DFT results

GW (G0W0@r2SCAN) predicts that Sr4N2Se (Cmcm) has a calculated E_g (direct) of 1.137 eV.

DFT-PBEsol predicts that Ag₅Hf (P4/mmm) (biaxially strained by +1% in the (001) plane) has a D(E) averaged from about 0.2 eV below to about 0.2 eV above E_F of 0.539 states/eV per atom and a mean in-plane stress σ_∥ (positive = tensile) of 0.780 GPa.

DFT (LDA) predicts that Mo3S2Te4 (P3m1) has a V/N of 21.5 Å3/atom.

SevenNet-0 (machine-learned potential) predicts that Sn₄ZnMg₇ (P4̄3m) has a ΔH_f of -0.14 eV/atom.

Experimentally, AlP (F-43m) has a band gap of 2.5 eV (sphalerite, 298 K). DFT-HSE06 gives cubic AlP a calculated bandgap energy of 2.29 eV.

PBEsol+SOC gives AlGa₄N₄As (Imm2) a D(E) averaged from about 0.2 eV below to about 0.2 eV above E_F of 0.098 states/eV per atom.

DFT-HSE06 gives anti-Ruddlesden–Popper Bi₂Ca₄O a V/N of 26.5 Å3/atom.

DFT (LDA) gives PtPdTe₂ (Pmmm) (remark: doubtful: it includes the strain energy of another functional's geometry) a ΔH_f of -0.09 eV/atom.